{"compound": "Mg3CdTe4", "space_group": "P-43m", "system": "interstitial Li atom, chemically ordered alloy", "method": "r²SCAN+rVV10", "remark": "the guest may have taken a host atom's site; this charge state isn't settled", "net atomic charge of Li from Bader analysis, defect charge state -1 [e]": 0.88}
{"compound": "2H-MoTe2", "space_group": "P63/mmc", "system": "interstitial Li", "method": "r²SCAN+rVV10", "net atomic charge of Li from Bader analysis, defect charge state +1 [e]": 0.88}
{"compound": "Si2CN4", "space_group": "Aea2", "system": "Li substitutional on C", "method": "r2SCAN", "remark": "this charge state isn't settled", "net atomic charge of Li from Bader analysis, defect charge state +3 [e]": 0.91, "net atomic charge of Li from Bader analysis, defect charge state +2 [e]": 0.91, "net atomic charge of Li from Bader analysis, defect charge state +1 [e]": 0.91, "net atomic charge of Li from Bader analysis, defect charge state 0 [e]": 0.90, "net atomic charge of Li from Bader analysis, defect charge state -2 [e]": 0.89, "net atomic charge of Li from Bader analysis, defect charge state -3 [e]": 0.90}